formula & space group & case & method & result \\
\hline
Sn2Si3Ge5 & Imm2 & P substituting for Ge (next to 4 Si), 20% P & DFT-PBE & cell length a 4.328 Å; lattice constant b 20.32 Å; unit-cell edge length c 5.466 Å; average of the 4 shortest interatomic distances from the doping site 2.344 Å; relative change in volume per atom -3.459 % \\
rhombohedral ordered GaSe$_{0.5}$S$_{0.5}$ & No. 160 & substitutional Te impurity at the S site (TeS), 1/7 substitution & PBE+D3(BJ) & cell length a 3.727 Å; unit-cell edge length c 23.79 Å; average of the 3 shortest interatomic distances from the doping site 2.648 Å; relative change in volume per atom 2.952 % \\